First-principles data

Compound	Symmetry	Case	Theory	Remark	Result	observed
PdFeCl4	I-4	point defect Al_Fe, 1 out of 4	r²SCAN	-	relative change in volume per atom 2.334 %	-
Nb2Sn3	Cmce	-	r²SCAN	-	a-axis lattice constant 5.860 Å; b 20.50 Å; unit-cell parameter c 7.141 Å; ρ 8.394 g/cm³; mean NN distance 2.846 Å; smallest interatomic separation 2.770 Å	-
BaScAuTe3	Cmcm	(110) surface, 12.5 Å film	PBEsol	doubtful: the cells may differ in a second way, such as a distortion that only some of them made, so their differences needn't come from the stated change	CBM depth below vacuum 4.0 eV	-
AuAl7	Fm-3m	point defect C_i^{0}, 64-atom supercell	r2SCAN-L	-	DOS within ~0.4 eV of EF 0.355 states/eV per atom	-
PbSnPo2	R-3m	(11-20)-oriented surface, 9.2 Å thick film	HISS	doubtful: it includes the strain energy of another functional's geometry	surface energy σ 0.2 J/m2	-
Au5Zn4Ge	P4/mmm	-	r²SCAN	-	wavenumber of the lowest-lying optical phonon at the Brillouin zone centre (negative if imaginary) 27.74 1/cm	-
Y3AlO	Pm-3m	neutral O vacancy, 40-atom cell	PBEsol	-	DOS within ~0.4 eV of EF 0.584 states/eV per atom	-
Ti2Pt3Zn	C2/m	(100)-oriented surface, 8.2 Å thick film	HSE12	-	WF 4.1 eV	-
Y2TeSe2	C2/m	-	LDA	doubtful: the gap is so narrow that the bands may be inverted	electron effective mass 0.28 m₀	-
La10Co2InSn	I4/mmm	-	PBEsol	-	DOS within ~0.4 eV of EF 1.179 states/eV per atom	-
BiIn2SbTe6	-	neutral In-on-Te antisite (site 4 of 6) in a sheet, 20-atom cell	PBEsol	doubtful	WF 4.7 eV	-
BaIrP	P213	Sb substituting for P, 1 in 16	PBEsol	-	substitutional energy 1.2 eV	-
Zr2Ti2NbN5	R3m	point defect V_Zr^{0} (site 2 of 2), supercell size: 40 atoms, reference: pure elements	r2SCAN+SOC	doubtful: the cells may differ in a second way, such as a distortion that only some of them made, so their differences needn't come from the stated change	formation energy 2.4 eV	-
Ga4As2PBi	P-42m	-	SG4	-	ΔHf -0.1 eV atom⁻¹	-
ZnP2	Pna21	-	HSE06	doubtful: it includes the strain energy of another functional's geometry	ΔHf -0.3 eV atom⁻¹	ZnP2 (phase not stated): formation enthalpy = -24.3 kcal/mol (298 K)
Ru3RhAl4	I4/mmm	neutral Al-on-Ru antisite (site 1 of 2), 40-atom cell, from the pure elements	HSE06	doubtful: it includes the strain energy of another functional's geometry	formation energy 0.0 eV	-
ordered PdTe0.5Se1.5	Pc	point defect V_Pd^{0} (next to 4 Se and 2 Te), supercell size: 24 atoms, reference: pure elements	HSE06	doubtful: it includes the strain energy of another functional's geometry	formation energy 0.7 eV	-
LaY4Au5	P4/mmm	-	r²SCAN	-	volume 24 Å³/atom	-
Ba2La2CoTe2O12	R-3	point defect Co_La^{0}, 38-atom supercell	r²SCAN	-	net spin magnetic moment per cell 10 μB; max. atomic spin moment ms 2.849 μB	-
Sr2Ag	C2/m	-	PET-OMAD-S (machine-learned potential)	-	VRH shear modulus G 9.42 GPa; Hill-averaged Young's modulus 23.85 GPa; VRH Poisson's ratio 0.265; polycrystalline longitudinal sound velocity 2.663 km/s; shear sound speed (polycrystalline) 1.505 km/s; Debye temperature from elastic constants 148.7 K	-
Ti4NbCo5	P4/mmm	(101)-oriented surface, 11.4 Å thick film	r²SCAN	doubtful	surface energy σ 2.8 J/m2	-
NiCu4Al2	Cm	-	PBEsol	without LO-TO splitting	top zone-centre optical mode 391 1/cm	-
La2Au3AgAl4	C222	point defect Sn_Al (site 2 of 3), 1 out of 12	HSE06	-	DOS within ~0.4 eV of EF 0.418 states/eV per atom	-
Sr2MnTeO6	I4/m	(100)-oriented surface, 5.6 Å thick film	PBEsol	not the ground state	calculated Eg 0.8 eV	-
FrCrSe2	R3m	-	HSE06	-	reciprocal of the direction-averaged inverse hole effective mass 0.505 m₀; max. atomic spin moment ms 3.255 μB	-
Ge2SSe3	Cm	Te substituting for Se (site 3 of 3), 5.56% Te	DD-RSH-CAM+SOC	-	calculated width of the largest electronic gap close to EF 2.454 eV; calculated energy of the lowest unoccupied state relative to the highest occupied state 2.454 eV	-
Ti6AuAs2	P-62m	(10-10)-oriented surface, 6.1 Å thick film	r²SCAN	-	DOS within ~0.2 eV of EF 1.504 states/eV per atom	-
Fe8CoRhPt2	C2/m	-	mBEEF	doubtful: it includes the strain energy of another functional's geometry	Fe4RhPt–Fe4CoPt mixing energy (Cmmm endmembers as reference) -1.055 meV per atom	-
Cu2ZnSiSe4	Pmn21	point defect Sb_Zn, 1 out of 4	HSE06	-	calculated width of the largest electronic gap close to EF 0.820 eV; calculated energy of the lowest unoccupied state relative to the highest occupied state 0.820 eV; net spin magnetic moment per cell 1 μB; max. atomic spin moment ms 0.353 μB	undoped Cu2ZnSiSe4 (orthorhombic, wurtzite-derived, Pmn21): band gap = 2.2 eV
Cu2Sb3	R-3c	(11-20) surface, 14.0 Å film	HISS	doubtful	DOS within ~0.2 eV of EF 0.287 states/eV per atom	-
TiTa2Mo5	I4/mmm	-	r2SCAN+SOC	-	DOS within ~0.4 eV of EF 0.795 states/eV per atom	-
MgTiTa	P4/nmm	Mo substituting for Ta, 1 in 8	HSE12	-	DOS within ~0.4 eV of EF 0.538 states/eV per atom	-